{"compound": "ordered Mg0.5Hg0.25Cd0.25Se", "space_group": "P31m", "method": "MS0", "remark": "doubtful: it includes the strain energy of another functional's geometry", "relative energy E_rel (reference: P3m1 ordering) [meV per atom]": 0.248}
{"compound": "WSSe", "space_group": "P-6m2", "system": "P-6m2 ordering, 7% unlike pairs", "method": "GFN1-xTB (tight binding)", "remark": "doubtful: it relaxed to a cell whose proportions differ from the given one's by over 8%", "relative energy E_rel (reference: P3m1 ordering) [meV per atom]": 1.529}